Calculated properties

hydroxylated (101) face of α-cristobalite (SiO₂) bearing 4.9 Q³ silanols per nm², etch step (*O)3SiF + H2O(g) + H2O(g) → (*O)2SiF(OH) + *OH + H2O(g) (H2O breaking the Si-O back bond, with a second H2O as the proton's relay), simulation cell of 1.63 nm² by r²SCAN+rVV10 => lower bound on the transition state's imaginary frequency 209 cm-1